crystal, case, method, remark, result
α-cristobalite SiO2(101) with 4.9 single silanols per nm², "N atom (in C6H20HfN3O3Sn; bonded to 2 C and Sn; one of 2 alike) of the adsorbed product of the step Hf-O-H* + Sn(NMe2)4 → Hf-O-Sn(NMe2)3* + HNMe2 (earlier: HfCl4 binds at O-H and loses Cl as HCl, then H2O replaces the grafted group's Cl with OH, releasing HCl (three times)), coverage 0.61 per nm²", r²SCAN ΔSCF on r²SCAN+rVV10 geometries, not checked against measurements; the product may have lower forms, XPS chemical shift of N 1s relative to nitrogen bonded to 2 C and Sn in gaseous tetrakis(dimethylamino)tin 0.72 eV; ΔBE_initial(N 1s) vs. N bonded to 2 C and Sn in Sn(NMe2)4(g) 1.17 eV; final-state (screening) part of the N 1s shift (relative to N bonded to 2 C and Sn in gaseous Sn(NMe2)4) -0.45 eV
(0001) face of ruthenium with 25% of its hcp hollows filled by oxygen in a 2×2 superstructure, "N atom (bonded to N and O) of intact adsorbed N2O, coverage = 0.99/nm2", RPBE ΔSCF on r²SCAN+rVV10 geometries, "not checked against measurements; at best metastable, as a reacted form is lower", "core-level N 1s binding-energy shift (relative to N bonded to N and O in gaseous N2O, after adding the adsorbate-free surface's work function) -4.60 eV"
bare Ir(111), "N atom (bonded to 2 C and Zr, and to Ir of the surface; one of 3 alike) of intact adsorbed ZrCp(NMe2)3, coverage 0.98 per nm²", PBEsol ΔSCF on r²SCAN+rVV10 geometries, "not checked against measurements; at best metastable, as a reacted form is lower", "N 1s photoemission binding-energy shift ΔE_b from the N site bonded to 2 C and Zr in the gas-phase (C5H5)Zr(NMe2)3 precursor, corrected by adding the surface's pre-adsorption work function 1.55 eV"
bare Mo(110) slab, "N atom (in C5H15N2Si; bonded to 2 C and Si, and to Mo of the surface) of reacted SiMe2(NMe2)2 (split into C5H15N2Si (on Mo) and CH3 (on Mo)), coverage = 0.89/nm2", RPBE ΔSCF on r²SCAN+rVV10 geometries, not checked against measurements; other products may be lower, work-function-corrected N 1s BE shift (adsorbate-free surface Φ added) relative to N bonded to 2 C and Si in gas-phase Me2Si(NMe2)2 -0.05 eV
cubic boron nitride, "nitrogen-on-boron antisite defect, charge +2, atom: N with 4 N at 1.52 Å, part of the defect", HSE06 ΔSCF on r²SCAN geometries, such values missed their lab check, N 1s core-level shift relative to the perfect crystal 8.37 eV
nitrided Si(001)/SiO2 stack, N atom (bonded to 2 Si at 1.62 to 1.63 Å with an angle of 130°; 0.0 Å from the defect's centre; 1.8 Å into the amorphous SiO2 from the interface) at an N dangling bond (backed by two Si) (charge -1; 1.8 Å into the amorphous SiO2 from the interface) in a stack, PBEsol ΔSCF on HSE06 geometries, atoms' shifts narrowly missed their lab check; one small model of the interface, "XPS binding-energy shift of N 1s from the same atom's defect-free value -3.19 eV; N 1s initial-state shift referenced to the same atom without the defect -2.58 eV; N 1s chemical shift due to final-state effects, relative to the same atom in the defect-free system -0.61 eV"
commensurately strained Al0.25Ga0.75N on (0001) GaN, N atom (bonded to 4 Ga at 1.94 to 1.95 Å; 1.0 Å into the GaN from the interface at the N face (000-1) of GaN) in a stack, HSE06 ΔSCF, atoms' shifts narrowly missed their lab check; one small model of the interface; the alloy is an ordered stand-in, ΔE_B(N 1s) referenced to the average line position inside the GaN -0.05 eV
β-silicon nitride, "hydrogen interstitial defect complexed with magnesium incorporated on the silicon sublattice, charge -1, atom: N with 2 Si at 1.65 Å and 1 Mg at 1.91 Å, 1.9 Å from the defect", r²SCAN ΔSCF, such values missed their lab check, N 1s BE shift referenced to the same crystallographic site in the pristine host -2.17 eV; N 1s core-level binding energy shift relative to the average over N sites in the perfect crystal -2.07 eV; initial-state N 1s binding-energy shift with respect to the corresponding site in the pristine crystal -2.22 eV; final-state contribution to the N 1s core-level shift relative to the same site in the perfect crystal 0.05 eV